Simulation summary

Q: What does r²SCAN+rVV10 give for hexagonal MgTe (11-20) on a cubic MgSe (100) substrate?
A: The work of separation (WoS) is 0.315 J/m2, the shortest interatomic distance across the interface is 2.89 Å and the interfacial dipole energy is 0.821 eV.

Q: What does r²SCAN+rVV10 give for Im-3m Nb(110) on Pmc21 AlInN2(010) [wurtzite (10-10)], fit 4?
A: The shortest interatomic distance across the interface is 2.00 Å and the interfacial dipole energy is 0.628 eV.